Task: estimate the r2SCAN meta-GGA result for the (110) surface of B2 MgAg (Pm-3m).
Answer: electron work function 4.09 eV

Q: What does r2SCAN meta-GGA give for Co6 Fe1 Mn5 (100) (No. 65)?
A: The electron work function is 4.44 eV.

Task: estimate the r2SCAN meta-GGA result for C2 Hf1 Zr3 (0001) (No. 166).
Answer: electron work function 4.47 eV

Q: What does r2SCAN meta-GGA give for the (011) surface of GdAl4 (Imma)?
A: The electron work function is 4.35 eV.

Task: estimate the r2SCAN meta-GGA result for the (110) surface of Sc3SnN (Pm-3m).
Answer: electron work function 2.82 eV

Task: estimate the r2SCAN meta-GGA result for Ac1 Ga4 Ir2 (101) (No. 62).
Answer: electron work function 2.93 eV

Task: estimate the r2SCAN meta-GGA result for K1 Pt5 (202̄1) (No. 191).
Answer: electron work function 4.32 eV

Q: What does r2SCAN meta-GGA give for Cu6 Pd1 (112̄3) (No. 166)?
A: The electron work function is 4.58 eV.

Q: What does r2SCAN+rVV10 give for InSb-IV (021) (No. 63)?
A: The electron work function is 4.43 eV.
As measured, InSb (F-43m) has a work function of 4.77 eV (300 K, photoelectric emission).

Task: estimate the r2SCAN meta-GGA result for Hf2 O1 (011) (No. 58).
Answer: electron work function 3.86 eV

Task: estimate the r2SCAN meta-GGA result for Cu3Au-type Pt₃In (221).
Answer: electron work function 4.78 eV

Task: estimate the RPBE result for zinc-blende GaBi (100).
Answer: electron work function 4.08 eV

Task: estimate the r2SCAN+rVV10 result for the (010) surface of HfAsSe (Immm).
Answer: electron work function 4.98 eV

Task: estimate the r2SCAN meta-GGA result for Ge1 Si1 V6 (211) (No. 200).
Answer: electron work function 4.04 eV

Q: What does r2SCAN meta-GGA give for the (0001) surface of Cs2Ag3Bi2 (R-3m)?
A: The electron work function is 3.29 eV.

Q: What does r2SCAN meta-GGA give for Ga1 Mg2 Pd2 (112) (No. 71)?
A: The electron work function is 4.16 eV.

Task: estimate the r2SCAN meta-GGA result for Mo4 Nb1 Si3 (101) (No. 140).
Answer: electron work function 4.27 eV

Q: What does r2SCAN meta-GGA give for the (110) surface of MgRh3 (Pm-3m)?
A: The electron work function is 4.39 eV.

Task: estimate the r2SCAN meta-GGA result for Ag4 Al4 Sc3 (121) (No. 71).
Answer: electron work function 4.20 eV

Task: estimate the r2SCAN meta-GGA result for the (110) surface of SrMg5Al2 (Immm).
Answer: electron work function 3.01 eV

Q: What does r2SCAN meta-GGA give for the (210) surface of IrZnIn (Pnma)?
A: The electron work function is 4.41 eV.

Task: estimate the r2SCAN meta-GGA result for Nb1 Pd1 Ti2 (210) (No. 225).
Answer: electron work function 3.77 eV

Task: estimate the r2SCAN meta-GGA result for N2 Nb1 Sm1 (110) (No. 62).
Answer: electron work function 3.07 eV

Q: What does r2SCAN meta-GGA give for Al1 Ti1 Zr2 (111) (No. 225)?
A: The electron work function is 3.79 eV.

Q: What does r2SCAN meta-GGA give for Ag2 Ca1 Ga1 (100) (No. 62)?
A: The electron work function is 2.79 eV.

Q: What does r2SCAN meta-GGA give for MnP-type PdGe (001)?
A: The electron work function is 4.62 eV.

Task: estimate the r2SCAN meta-GGA result for Cr2 Ru1 (311) (No. 227).
Answer: electron work function 3.86 eV

Q: What does r2SCAN meta-GGA give for the (31-1) surface of Ti2Cr2C3 (C2/m)?
A: The electron work function is 4.02 eV.

Q: What does r2SCAN meta-GGA give for Cd3 Mg3 Rh2 (101̄0) (No. 189)?
A: The electron work function is 3.46 eV.

Q: What does r2SCAN meta-GGA give for Co2 Ni13 (112) (No. 2)?
A: The electron work function is 4.92 eV.

Task: estimate the r2SCAN meta-GGA result for the (10-1) surface of Ta6S (C2/c).
Answer: electron work function 3.82 eV

Q: What does r2SCAN meta-GGA give for Nd3 Sb1 Se2 (103) (No. 71)?
A: The electron work function is 3.00 eV.